MgO, nitrogen-for-oxygen substitution (NO), charge +1, spin 1, about D3d symmetry, nucleus: Mg with 5 O at 2.01 to 2.10 Å and 1 N at 2.22 Å, 2.22 Å from the atom with the most spin, mean of 6 alike; r²SCAN on HSE06 geometries (remark: the isotropic part lacks core polarization); isotropic ²⁵Mg hyperfine coupling a 1.79 MHz; axial ²⁵Mg hyperfine coupling b (A∥ = a + 2b) -0.52 MHz